DFT results

When α-MnMoO4-type CrVO4 is calculated with r²SCAN+U, the net magnetic moment μ is 0.00 μ_B/atom.
When tetragonal Ba3AlO5 (#140) is calculated with r²SCAN, the net magnetic moment μ is 0.11 μ_B/atom.
When Ba5Y8Mn4O21 (I4/m) is calculated with r²SCAN+U, the net magnetic moment μ is 0.00 μ_B/atom.
We ran r²SCAN+rVV10 on rhombohedral AlCr3VTe8 (#160) and found that its net magnetic moment μ is 0.77 μ_B/atom.
We ran r²SCAN on cubanite (CuFe2S3) (Pnma) and found that its net magnetic moment μ is 0.00 μ_B/atom.
We ran r²SCAN on skutterudite CeOs4P12 and found that its net magnetic moment μ is 0.00 μ_B/atom.
We ran r²SCAN on Sr2MgPtO6 (R-3) and found that its net magnetic moment μ is 0.20 μ_B/atom.
When orthorhombic LiMnPO4 (#63) is calculated with r²SCAN+U, the net magnetic moment μ is 0.00 μ_B/atom.
We ran r²SCAN on CuGaCr4Se8 (F-43m) and found that its net magnetic moment μ is 0.86 μ_B/atom.
We ran r²SCAN on hexagonal Ba3SrRe2O9 (#176) and found that its net magnetic moment μ is 0.00 μ_B/atom.
When rhombohedral ZnNi4O8 (#166) is calculated with r²SCAN+U, the net magnetic moment μ is 0.00 μ_B/atom.
We ran r²SCAN+rVV10 on monoclinic CrAsSe4 (#12) and found that its net magnetic moment μ is 0.38 μ_B/atom.
When tetragonal NiCoRhO4 (#91) is calculated with r²SCAN+U, the net magnetic moment μ is 0.29 μ_B/atom.
When CuCrGeS4 (Imma) is calculated with r²SCAN, the net magnetic moment μ is 0.00 μ_B/atom.
We ran r²SCAN on hexagonal Ba2IrO6 (#186) and found that its net magnetic moment μ is 0.11 μ_B/atom.
When NH4FePO4·H2O (Pc) is calculated with r²SCAN+U+rVV10, the net magnetic moment μ is 0.00 μ_B/atom.
We ran r²SCAN+U on rhombohedral Cs4KLiFe2F12 (#166) and found that its net magnetic moment μ is 0.00 μ_B/atom.
When triclinic La4Cu6MnS10 (#2) is calculated with r²SCAN, the net magnetic moment μ is 0.00 μ_B/atom.
When rhombohedral Ni2InTaO6 (#146) is calculated with r²SCAN+U, the net magnetic moment μ is 0.00 μ_B/atom.
When hexagonal La3BeCrS7 (#173) is calculated with r²SCAN, the net magnetic moment μ is 0.00 μ_B/atom.
When triclinic BaIrO4 (#2) is calculated with r²SCAN, the net magnetic moment μ is 0.00 μ_B/atom.
When monoclinic Ba3Cr2O8 (#5) is calculated with r²SCAN+U, the net magnetic moment μ is 0.15 μ_B/atom.
When LaMn3Cr4O12 (Im-3) is calculated with r²SCAN+U, the net magnetic moment μ is 0.00 μ_B/atom.
We ran r²SCAN on double perovskite Ca3OsO6 and found that its net magnetic moment μ is 0.00 μ_B/atom.